- K2Sn(OH)6 (R-3): HSE06 hybrid DFT computed minimum direct band gap 5.73 eV, computed E_g^SOC 5.72 eV, computed direct gap E_g,dir with spin-orbit coupling included 5.72 eV
- MnTi(BO3)2 (#148): HSE06 hybrid DFT computed minimum direct band gap 3.38 eV
- RbNaCeS3 (P21/m): HSE06 hybrid DFT computed minimum direct band gap 2.33 eV, computed E_g^SOC 2.10 eV, computed direct gap E_g,dir with spin-orbit coupling included 2.21 eV
- WO3 (Pnma): HSE06 hybrid DFT computed minimum direct band gap 2.10 eV, computed E_g^SOC 1.95 eV, computed direct gap E_g,dir with spin-orbit coupling included 1.96 eV; vs measured: WO3 (P21/c): smallest direct gap 3.5 eV (direct optical gap, photoelectrochemical), band gap 2.8 eV (approximate)
- In2Sn2S5 (#12): HSE06 hybrid DFT computed minimum direct band gap 0.95 eV, computed E_g^SOC 0.85 eV, computed direct gap E_g,dir with spin-orbit coupling included 0.95 eV
- CsTlGeS3 (P-1): HSE06 hybrid DFT computed minimum direct band gap 2.94 eV, computed E_g^SOC 2.61 eV, computed direct gap E_g,dir with spin-orbit coupling included 2.86 eV
- C10H6Cu3N16O4 (P21/c): HSE06 hybrid DFT computed minimum direct band gap 2.92 eV
- GeNb2O6 (#15): HSE06 hybrid DFT computed minimum direct band gap 2.80 eV, computed E_g^SOC 2.73 eV
- ZnNi3B4O10 (P1): HSE06 hybrid DFT computed minimum direct band gap 5.34 eV
- C9H7N3 (P-1): HSE06 hybrid DFT computed minimum direct band gap 2.87 eV, computed E_g^SOC 2.62 eV
- MnGa4O8 (#12): HSE06 hybrid DFT computed minimum direct band gap 3.50 eV
- BaCu(PO4)Cl (#19): HSE06 hybrid DFT computed minimum direct band gap 3.51 eV